Computed values

1. Mo(110) with 0.9×10¹⁴ cm⁻² F adsorbed on the terrace, etch step *MoF4 + *F → MoF5(g) (the Mo is an adatom, and takes F from the terrace), 1.12 nm² cell: r2SCAN+rVV10 (remark: not checked against measurements; the open-shell product is less sure) reaction energy including product desorption 5.19 eV, E_des(product) 4.23 eV, E_des (from the most stable adsorbed form found) 4.52 eV
2. low-density amorphous InGaZnO4 (4.75 g/cm³), O atom (bonded to 2 In, 1 Ga and 1 Zn; 2.79 Å from the defect) at an O vacancy holding one H (charge +1; as H on metal; the missing O was bonded to 2 In, 1 Ga and 1 Zn; nearest metals Ga at 2.0 Å, In at 2.0 Å, In at 2.5 Å, Zn at 2.8 Å and Zn at 3.5 Å): r2SCAN meta-GGA (remark: such values missed their lab check; a learned potential made the glass; the sign means little, as η is near 1) oxygen-17 quadrupolar coupling C_Q 3.46 MHz, EFG asymmetry parameter η 0.95
3. gaseous Si(OH)(OEt), name: ethoxo(hydroxo)silicon: ωB97M-V//ωB97X-D3(BJ) change in cation energy upon geometry optimization from the neutral structure -0.63 eV
4. rutile TiO2 codoped with 1 Y_Ti and 1 Cl_O per 8 f.u., lowest arrangement found, stress-free, space group Cm: DD-PBE0 on r2SCAN+rVV10 geometries (remark: not checked against measurements; its symmetry isn't settled) calculated band gap 3.7 eV
5. Ta (space group Im-3m), in uniaxial strain normal to (111), lateral lattice held: DFT (PBEsol) true tensile stress at 18% strain 28.8 GPa, true tensile stress at 21% strain 31.0 GPa, true tensile stress at 24% strain 32.9 GPa
6. amorphous HfO2 with 6.7 OH/nm², tricarbonyl(trimethylenemethane)ruthenium adsorbed on a full inhibitor layer of trimethoxy(propyl)silane (bound by Si(nPr)(OMe)3 + H* → SiC5H13O2* + CH4O; 2.5 per nm²), less one molecule per cell,, 1.19 nm² cell, gas at 10 Pa: transition-state theory on HSE06-D3(BJ)//r2SCAN+rVV10 (remark: not checked against measurements; one patch of a glass that a learned potential made; with estimated vibrations) log10(θ) at adsorption-desorption equilibrium for the intact molecule, 250 °C, reactions ignored -7.2
7. asymmetric 35.4° grain boundary (1 -4 1)/(-11 -4 5) (Σ27) in bcc W: r2SCAN meta-GGA largest interstitial void radius (void center to nearest nucleus) 2.11 Å
8. amorphous SiO2 with 4.1 OH/nm², reaction O-H* + O-Hf(OMe)3* → (O)2Hf(OMe)2* + MeOH (later ligand exchange; following O-H* + Hf(OMe)4 → O-Hf(OMe)3* + MeOH; the grafted Hf is bonded to one O and two OH of the surface), 1.45 nm² cell: transition-state theory on HSE06-D3(BJ)//r2SCAN+rVV10 (remark: r2SCAN+rVV10 missed its lab check on barriers; one patch of a glass that a learned potential made; the products lie above the transition state) log k (base 10, s⁻¹), 100 °C 11.0, log k (base 10, s⁻¹), 200 °C 11.3, log k (base 10, s⁻¹), 300 °C 11.5, log k (base 10, s⁻¹), 400 °C 11.6
9. reaction [MoO2(OH)2(H2O)] + C2H6O2 ⇌ [MoO2(C2H5O2)(OH)(H2O)] + H2O in aqueous solution, ligand, in any protonation state: ethylene glycol: PBE0-D3(BJ)/SMD//B3LYP-D4 with 12 explicit outer waters (remark: not checked against measurements, and ωB97M-V/SMD's mean absolute error on binding constants is 1.8 log units) decimal logarithm of the equilibrium constant K at 25 °C 4.9
10. I adsorbed on the Si-terminated (112) surface of tetragonal MoSi2 with 12.1 preadsorbed O atoms per nm², 1.24 nm² cell: rev-vdW-DF2 (remark: the surface itself rearranges; the layer has a lower arrangement that the search missed; may include a further rebuilding of the surface) minimum bond length from adsorbed-species iodine to surface silicon 2.49 Å
11. RuAl (space group Pm-3m), (5 -1 1)-oriented surface, unreconstructed, vicinal to Al-ended (100), second lowest-energy edge termination in PBEsol at midway chemical potentials, whose least coordinated atom is Al with 4 neighbours, with 1 more Al atom per period than the crystal and its terraces would have: DFT (PBEsol) (remark: not checked against measurements) specific surface energy (chemical potentials midway between the pure elements' limits) 2.0 J m-2
12. H-terminated Si(111) (one H per surface Si atom), band of the Si-H stretch of SiH bonded to three Si (3 modes per cell) at the reacting site after the step Si-H* + MoO2Cl2 → Si-MoO2Cl* + HCl, 1.2 nm² cell: DFT (PBEsol) (remark: not checked against measurements; the product may have lower forms) infrared intensity I_⊥ (per cell, field perpendicular to the surface plane) 8.4 km/mol